pristine AlN(11-20), neutral Mg atom on Al's site, 1.07 nm² cell by HSE06-D3(BJ)//r2SCAN+rVV10 (remark: r2SCAN+rVV10 missed its lab check; a state is metallic, and so sensitive to the k-mesh; its electronic state is in doubt) => segregation energy from the fifth atomic layer to the third atomic layer (negative if favourable) -0.15 eV